| crystal | space group | case | functional | remark | N(E) within ~0.4 eV of E_F [states/eV per atom] |
|---|---|---|---|---|---|
| In2SbBi | - | Si substituting for Bi (site 2 of 3) in a sheet, 1 in 6 | LDA | doubtful | 0.347 |
| trigonal WNb2 | P-3m1, No. 164 | W_Nb^{0}, biaxially strained by +1% in the (0001) plane ({111} in cubic notation), cell of 27 atoms | r2SCAN | - | 0.857 |